Calculated properties

Compound  Symmetry  System  Functional  Remark  Result
wurtzite GaN  P63mc  Sc on Ga's site next to a vacancy of N, charge +2, spin 1/2, about Cs symmetry, nucleus: Ga with 4 N at 1.93 to 2.04 Å, 5.13 Å from the atom with the most spin  hybrid DFT (HSE06)  -  quadrupole coupling eQVzz/h of ⁶⁹Ga 24.5 MHz; field-gradient asymmetry η 0.28; net spin on the atom (in its Voronoi cell) 0.004 electrons; net s spin on the atom (in its PAW sphere) 0.001 electrons; net p spin on the atom (in its PAW sphere) 0.002 electrons; net d spin on the atom (in its PAW sphere) 0.001 electrons
monoclinic Ga2O3  -  point defect Be_{Ga}, charge +1, spin 1, on the Ga site with 4 O at a mean 1.84 Å, about C1 symmetry, nucleus: Ga with 6 O at 1.91 to 2.13 Å, 4.25 Å from the atom with the most spin  PBEsol on HSE06 geometries  a lower, rearranged state exists  quadrupole coupling eQVzz/h of ⁶⁹Ga 13.1 MHz; net spin on the atom (in its Voronoi cell) -0.004 electrons